Simulation summary

Q: What does r2SCAN+rVV10 give for one Li atom on free-standing monolayer 1H-WS2 with two neighbouring S vacancies in the upper face (at the transition state for passing through)?
A: The sheet deformation energy is 4.67 eV.

Task: estimate the r2SCAN+rVV10 result for thiophene adsorbed on bare Cu2O(111) (coverage 0.81 per nm², intact).
Answer: shortest adsorbate–surface C–Cu distance 2.07 Å, largest adsorption-induced change in C-C bond length 0.036 Å and largest S-C bond length change, adsorbed minus free molecule 0.023 Å

Q: What does ωB97M-V//r2SCAN+rVV10 give for the reaction [C8H11O2Si]* + Ru(tmm)(CO)3 → [C8H11O2Si]Ru(tmm)(CO)2* + CO (Ru(tmm)(CO)3 = tricarbonyl(trimethylenemethane)ruthenium) at a full inhibitor layer of trimethoxy(phenyl)silane (bound by SiPh(OMe)3 + H* → SiC8H11O2* + CH4O; 2.1 per nm²) on amorphous SiO2 with 4.1 OH per 100 Å² of surface (1.45 nm² cell) (remark: not checked against measurements; one patch of a glass that a learned potential made; the slab has a lower form)?
A: The reaction energy to the adsorbed products, relative to the separated reactants is 0.60 eV and the reaction energy to the fully separated products, referenced to the separated reactants is 0.70 eV.

Task: estimate the PBEsol ΔSCF on r2SCAN+rVV10 geometries result for a surface Ru atom (bonded to 9 Ru, and to Hf of the adsorbate; level with the adsorbate-free surface's top heavy atom) beside intact adsorbed HfCp2Cl2 on clean (0001) surface of ruthenium (coverage 0.99 per nm²) (remark: its lab check passed, but had no case like this; at best metastable, as a reacted form is lower).
Answer: Ru 3d5/2 binding energy (referenced to the Fermi level, calibrated to one measured line) 279.46 eV and Ru 3d5/2 core-level shift with respect to the substrate line -0.53 eV

Q: What does r²SCAN give for an O atom (bonded to 1 Ga and 2 Zn at 1.80 to 1.95 Å) in amorphous multicomponent oxide with In, Ga and Zn cations in a mole ratio of 1:1:2 (defect-free, quenched sample 4) (remark: such values missed their lab check; a learned potential made the glass)?
A: The electric quadrupole coupling constant C_Q of the O-17 nucleus is 5.01 MHz and the asymmetry parameter of the nuclear quadrupole interaction is 0.30.

Task: estimate the PBEsol result for AlN in the flat-layer P6_3/mmc-type hexagonal structure (planarity imposed), cation sites 6.25% occupied by Si and 2.08% vacant for charge neutrality (stress-free, one quasi-random Al44Si3N48 cell) (remark: not checked against measurements).
Answer: a lattice parameter 3.288 Å and unit-cell dimension along the c axis 4.143 Å

Task: estimate the harmonic transition-state theory on rev-vdW-DF2 result for the reaction Ta(N(CH3)2)2* + H* → Ta(N(CH3)2)* + HN(CH3)2* on Si-terminated TaSi2(10-12) (remark: this method missed its lab check on barriers).
Answer: log10 of the forward rate constant in s⁻¹ at 200 °C, per site at unit coverages 0.8, log10 of the forward rate constant in s⁻¹ at 300 °C, per site at unit coverages 3.1, log10 of the forward rate constant in s⁻¹ at 400 °C, per site at unit coverages 4.8 and common logarithm of the rate constant of the back reaction in s⁻¹ per site, at 300 °C and unit coverages 6.7

Q: What does PBEsol give for the band of the bend of SiH bonded to Ge and two Si (2 modes per cell) at the reacting site after the step GeH4(g) → GeH3* + H* (at the two atoms of one dimer (bare Si and bare Ge)) on (2×1) Si(001) with H termination everywhere else (2.4 nm² cell) (remark: not checked against measurements; the product may have lower forms)?
A: The infrared intensity I⊥ (per cell, field perpendicular to the surface plane) is 0.4 km/mol.

Q: What does B2GP-PLYP-D3(BJ)//ωB97X-D3(BJ) give for the gas-phase dissociative electron attachment e⁻ + AlMe2(hfac) → AlMe2⁻ + hfac (hfac: hexafluoroacetylacetonato) (remark: not checked against measurements)?
A: The thermochemical threshold Eth(0 K) is 5.35 eV.

Task: estimate the scalar-relativistic r2SCAN result for an isolated pair of neutral Ca and Ba atoms (lowest electronic state found, positive if the Ba end is positive).
Answer: permanent dipole moment (PDM) at R = 0.25 Å -0.08 D, permanent dipole moment (PDM) at R = 0.3 Å 2.13 D, permanent dipole moment (PDM) at R = 0.35 Å -0.55 D, permanent dipole moment (PDM) at R = 0.4 Å -1.72 D, permanent dipole moment (PDM) at R = 0.45 Å -1.55 D and permanent dipole moment (PDM) at R = 0.5 Å -0.08 D

Task: estimate the PBE0-D3(BJ)//ωB97X-D3(BJ) result for the gas-phase dissociative ionization e⁻ + Ge(allyl)Me3 → Ge(allyl)Me2⁺ + CH3 + 2 e⁻ (remark: not checked against measurements).
Answer: thermochemical threshold Eth(0 K) 9.33 eV

Q: What does r2SCAN+rVV10 give for the etch step *HfBr + HBr(g) → *HfBr-Br + H (on 1 O) (HBr splitting its H-Br bond; once the site has reacted with 1 HBr) on bare amorphous HfO2 surface (1.19 nm² cell) (remark: not checked against measurements; a barrierless path may exist; a lower path may exist; one patch of a glass that a learned potential made)?
A: The intrinsic barrier from the adsorbed state is 0.76 eV and the transition state energy with respect to the separated reactants is 0.05 eV.

Q: What does r²SCAN give for a free-standing 0.61 nm thick (111) film of TiN [Fm-3m] (5 atomic layers, both faces Ti-terminated, 300 K, current along [10-1], by projection on atomic spheres) (remark: magnetic here, unlike the bulk, perhaps spuriously)?
A: The G_layer/G_total (ballistic, layer 1 from the top, Ti) is 37.3 %, the G_layer/G_total (ballistic, layer 2 from the top, N) is 1.4 % and the G_layer/G_total (ballistic, layer 3 from the top, Ti) is 22.5 %.

Q: What does ωB97X-D3(BJ) give for gaseous BiI2⁺ (singlet, cation of: bismuth diiodide)?
A: The Bi–I distance (center to ligand) is 2.641 Å and the I–Bi–I angle is 100 degrees.

Q: What does LDA give for perovskite-phase SrHfO3 with Ga occupying 1 of the Hf sites and F occupying 1 of the O sites in 8 formula units (lowest arrangement found, stress-free, space group P1, pseudocubic axes a ≤ b ≤ c, single domain at 0 K and fixed strain) (remark: not checked against measurements)?
A: The secant permittivity along c between ±1 MV/cm is 28.4, the induced polarization along c at 1 MV/cm is 2.43 μC cm⁻² and the stored energy density U under an electric field of 1 MV/cm along c is 1.21 J/cm³.

Task: estimate the LAK ΔSCF on r2SCAN geometries result for an O atom (neighbours Zn at 1.89 Å (which has 4 O), Zn at 1.90 Å (4 O), Zn at 1.93 Å (4 O)) in amorphous ternary oxide containing indium and zinc in a mole ratio of 1 to 3 (defect-free, quenched sample 3) (remark: not checked against measurements; a learned potential made the glass).
Answer: EB(O 1s) − ⟨EB(O 1s, defect-free film)⟩ -0.38 eV

Task: estimate the r²SCAN result for an O atom (bonded to 3 Ga; 2.82 Å from the defect) at an O vacancy (charge +2; the missing O was bonded to 3 Ga and 1 Zn; nearest metals Ga at 1.9 Å, Zn at 2.4 Å, Ga at 2.4 Å, Ga at 2.5 Å and Ga at 3.2 Å) in amorphous ternary oxide containing gallium and zinc in a mole ratio of 5 to 1 (remark: such values missed their lab check; a learned potential made the glass).
Answer: electric quadrupole coupling constant C_Q of the O-17 nucleus 5.26 MHz and asymmetry parameter of the nuclear quadrupole interaction 0.41

Task: estimate the RPBE//rev-vdW-DF2 result for CH2OH* → HCHO* + H* on the Al-terminated RuAl(100) surface.
Answer: activation barrier relative to the adsorbed reactant 0.60 eV

Q: What does ωB97X-D3(BJ) give for gaseous Al(vinyl)Cl⁺ (singlet, cation of: chloro(vinyl)aluminium)?
A: The charge on the Al atom from Hirshfeld population analysis (HPA) is 0.93 e, the Hirshfeld (stockholder) charge on the ethenyl ligand is 0.10 e and the charge on the Cl atom from Hirshfeld population analysis (HPA) is -0.03 e.

Q: What does harmonic transition-state theory on RPBE//rev-vdW-DF2 give for *CH2NH → *CHNH + *H over Ir(111) (remark: the saddle has no imaginary mode on a rigid slab)?
A: The log10 of the forward rate coefficient in s⁻¹ at 200 °C is 7.1, the log10 of the forward rate coefficient in s⁻¹ at 300 °C is 8.2, the log10 of the forward rate coefficient in s⁻¹ at 400 °C is 9.0, the common logarithm of the rate constant of the back reaction in s⁻¹ per site, at 300 °C and unit coverages is 4.4 and the log10 of the reactive sticking coefficient at 300 °C is -1.9.

Task: estimate the r²SCAN result for tetragonal SnO2 (P42/mnm) with 2.08% of the O atoms replaced by Cl (1.1×10²¹ cm⁻³) (periodic array of neutral dopants, at the undoped r2SCAN lattice, site symmetry mm2, no spin-orbit coupling) (remark: the same calculation in HSE06 missed its lab check; another form is close in energy, and other methods may prefer it).
Answer: calculated carrier-induced bandgap shift at matched electron density (undoped host, uniform neutralising background) -0.007 eV, optical bandgap increase of the undoped host with as many excess electrons in a homogeneous neutralizing background 1.483 eV, m*_opt (undoped host + jellium, same electron concentration) 0.405 m0 and unscreened ħω_p (undoped host, same electron count, jellium background) 1.98 eV

Q: What does r²SCAN give for an O atom (of a hydroxyl; neighbours Zn at 2.01 Å (which has 4 O), Zn at 2.12 Å (4 O), In at 2.14 Å (5 O); H at 1.011 Å; 1.01 Å from the defect) at interstitial H (charge +1; as a hydroxyl; nearest metals Zn at 2.3 Å, Zn at 2.4 Å, Zn at 2.4 Å, In at 2.5 Å and Zn at 2.6 Å) in amorphous multicomponent oxide with In, Ga and Zn cations in a mole ratio of 1:1:4 (remark: such values missed their lab check; a learned potential made the glass; includes a lasting rearrangement of the glass)?
A: The electric quadrupole coupling constant C_Q of the O-17 nucleus is 3.99 MHz and the asymmetry parameter of the nuclear quadrupole interaction is 0.59.

Task: estimate the r2SCAN+rVV10//rev-vdW-DF2 result for the elementary step AlH(acac)* → AlH* + acac* over the Ni(111) slab (acac: acetylacetonate) (remark: the same calculation in rev-vdW-DF2 missed its lab check; only an estimate, as no saddle converged; further bonds break past the saddle).
Answer: activation barrier relative to the adsorbed reactant 1.91 eV

Q: What does r2SCAN + a Boltzmann size-effect model give for Heusler LuCu2In [Fm-3m] ((001) top surface, current in that plane and perpendicular to [110], single crystal with fully diffuse surfaces) (remark: not checked against measurements; its bulk resistivity comes from a calculation that missed its lab check)?
A: The ρ(295 K) of a square wire, w = h = 5 nm is 46.0 μΩ cm, the ρ(295 K) of a square wire, w = h = 10 nm is 29.2 μΩ cm and the ρ(295 K) of a square wire, w = h = 20 nm is 21.0 μΩ cm.